DD-RSH-CAM predicts that HfSe$_2$S (P2$_1$/m) has a calculated fundamental gap at the DD-RSH-CAM level of 0.81 eV.